First-principles data

According to PBEsol, SiGe7 (P3m1) (uniaxial strain ∥ [0001]: -4.5%) has a lattice parameter a of 4.028 Å, a c-axis length of 12.49 Å, a ρ of 5.076 g/cc, a mean nearest-neighbour (NN) spacing of 2.397 Å, a shortest Si–X distance (X in the first shell) of 2.348 Å and a maximum distance from Si to its first-shell neighbors of 2.422 Å. According to PET-OMAD-S (machine-learned potential), Cd2SeTe (R3m) (-1% biaxial strain parallel to (0001)) has a lowest Γ-point phonon frequency excluding acoustic modes (imaginary reported as negative) of 27.10 cm-1. At the PBE level, TaNb4N5 (R-3m) (at 12 gigapascals) shows a change in cell volume of -3.503 %. At the MACE-MPA-0 (machine-learned potential) level, Hg2ZnSe3 (P3m1) shows a cell volume per atom of 28.4 A^3/atom.